{"formula": "Mg3ZnHf4Co6", "sg": "Pm", "xc": "PET-OMat-S (machine-learned potential)", "bulk modulus B_0 [GPa]": 109}
{"formula": "Ti2Cr2N3", "sg": "I4/mmm", "case": "applied [110]–[001] shear of +6.75%", "xc": "DFT (LDA)", "near-Fermi-level density of states (DOS, window half-width ≈ 0.2 eV) [states/eV per atom]": 0.615}
{"formula": "CrPd5Te", "sg": "P4/mmm", "xc": "MVS", "net magnetic moment μ [μB/atom]": 0.00}
{"formula": "MoMnRuZn", "sg": "F-43m", "xc": "MACE-MPA-0 (machine-learned potential)", "ΔE_f [eV per atom]": 0.02}
{"formula": "Sc3IrZn2", "sg": "I4/mmm", "case": "I4/mmm order with 56% unlike pairs", "xc": "DFT-PBEsol", "volume [A^3/atom]": 17.3}
{"formula": "CH4P2S", "sg": "P21212", "case": "external pressure of 0.5 GPa", "xc": "HSE06+D3", "lattice parameter along the a axis [angstrom]": 4.125, "b-axis lattice constant [angstrom]": 9.594, "unit-cell parameter c [angstrom]": 6.287, "density ρ [g/cm^3]": 1.469, "⟨d_NN⟩ [angstrom]": 1.466, "mean distance between the S site and its first-shell neighbors [angstrom]": 1.627}
{"formula": "Al2W3O12", "sg": "Pbcn", "xc": "r2SCAN+D3(BJ)-ATM", "ΔE_f [eV per atom]": -2.60}
{"formula": "ZnTaNi2", "sg": "P4/mmm", "xc": "DFT-HSE06", "near-Fermi-level density of states (DOS, window half-width ≈ 0.2 eV) [states/eV per atom]": 0.405, "average electron speed at the Fermi level [10⁵ m/s]": 5.609, "G_VRH [GPa]": 71.53, "E_VRH [GPa]": 189.5, "elastic stiffness constant C11 [GPa]": 251.8, "elastic stiffness constant C12 [GPa]": 146.7}
{"formula": "Zr3Se2Te4", "sg": "P-3m1", "case": "(0001)-plane biaxial strain: -1.5%", "xc": "DFT (LDA)", "near-Fermi-level density of states (DOS, window half-width ≈ 0.2 eV) [states/eV per atom]": 0.305, "strain energy per atom [meV/atom]": 3.845, "average in-plane stress (tensile positive) [GPa]": -1.652}
{"formula": "Pd8Zn2P", "sg": "C2/m", "xc": "BEEF-vdW", "remark": "doubtful: it includes the strain energy of another functional's geometry", "ΔE_f [eV per atom]": -0.36}
{"formula": "Ta2WTe3S3", "sg": "Cm", "xc": "r2SCAN+D3(BJ)", "near-Fermi-level density of states (DOS, window half-width ≈ 0.2 eV) [states/eV per atom]": 0.226}
{"formula": "Mn3CoNi4", "sg": "P4/mmm", "xc": "DFT-PBEsol", "net magnetic moment μ [μB/atom]": 0.97}
{"formula": "HfTi2NiSi4", "sg": "Pm", "xc": "LAK", "remark": "doubtful: it includes the strain energy of another functional's geometry", "ΔE_f [eV per atom]": -0.46}
{"formula": "VCu3", "sg": "Pmmn", "xc": "PET-OMat-S (machine-learned potential)", "G_VRH [GPa]": 51.01, "E_VRH [GPa]": 137.2, "energy difference ΔE with respect to the Fm-3m phase [meV/atom]": -1.94, "polycrystalline Poisson's ratio ν (Hill average)": 0.345, "speed of sound (longitudinal, polycrystalline) [km/s]": 5.132, "v_t (polycrystal) [km/s]": 2.495}
{"formula": "Mg4Mo2N", "sg": "I4/mmm", "xc": "DFT-PBEsol", "remark": "without LO-TO splitting", "maximum zone-center phonon frequency (no LO-TO splitting) [1/cm]": 968}
{"formula": "HfSbTe4", "sg": "C2/m", "xc": "vdW-DF2", "ΔE_f [eV per atom]": -0.39}
{"formula": "CoRh4Ni2Cu", "sg": "P4mm", "xc": "PET-OMat-S (machine-learned potential)", "elastic stiffness constant C44 [GPa]": 127.5, "polycrystalline Poisson's ratio ν (Hill average)": 0.290, "speed of sound (longitudinal, polycrystalline) [km/s]": 5.311, "v_t (polycrystal) [km/s]": 2.888, "Debye temperature (elastic) [K]": 411.4}
{"formula": "Sc2PdSb3", "sg": "P-4m2", "case": "(001)-plane biaxial strain: +1.5%", "xc": "DFT-r2SCAN", "volume [A^3/atom]": 23.1}
{"formula": "InAl2GaN3As", "sg": "Pm", "xc": "DFT-PBEsol", "near-Fermi-level density of states (DOS, window half-width ≈ 0.2 eV) [states/eV per atom]": 0.069}
{"formula": "RuF2Cl2", "sg": "Cmmm", "case": "keeping the RuF2Br2 lattice", "xc": "r2SCAN+rVV10", "G_VRH [GPa]": 9.46, "E_VRH [GPa]": 21.32, "maximum local spin moment [μB]": 1.556, "polycrystalline Poisson's ratio ν (Hill average)": 0.127}
{"formula": "MgErCu2", "sg": "Fm-3m", "xc": "HISS", "remark": "not the ground state", "net magnetic moment μ [μB/atom]": 0.85}
{"formula": "MgSc3O", "sg": "Cmmm", "xc": "BEEF-vdW", "near-Fermi-level density of states (DOS, window half-width ≈ 0.2 eV) [states/eV per atom]": 0.642}
{"formula": "CoCuAuAgSn4", "sg": "Cm", "xc": "HISS", "net magnetic moment μ [μB/atom]": 0.17}
{"formula": "Ca2LaAg2Ga7", "sg": "R-3m", "xc": "DFT-r2SCAN", "volume [A^3/atom]": 20.0}